## orthorhombic CoNi3O4 in Cmmm
r2SCAN+U results
magnetic moment per atom: 0.1 μB/atom

## trigonal NOTi6 (11-23) surface in P-31c
r²SCAN results
surface formation energy: 2.2 J/m²

## tetragonal Co2MnNb in P4/mmm
r²SCAN results
formation enthalpy: -0.2 eV atom⁻¹

## triclinic Bi8FIn3O27RuTa4 in P1
HSE results
formation enthalpy: -1.8 eV atom⁻¹